Calculated properties

With DFT (PBE), we obtain for the (001) surface of AuIn2Sn2 (space group C2/m) (19.1 Å film) a surface energy of 0.33 J/m^2.